substitutional F on the O site in amorphous In-Zn-O (In:Zn = 1:5) (at an O site originally bonded to Zn at 1.93 Å, Zn at 1.99 Å, Zn at 2.04 Å, Zn at 2.07 Å) was studied in DFT-r2SCAN (remark: a learned potential made the glass; not checked against measurements; one site in one model), where its energy change on filling the oxygen vacancy from ½F₂ (charge +2 before and +1 after, Fermi level at the conduction band edge, negative if favourable) equals -4.47 eV.